Compound & Symmetry & Theory & V/N [A^3/atom] \\
\hline
orthorhombic Cu₂₁GeSi₂ & Immm, No. 71 & DFT-PBEsol & 12 \\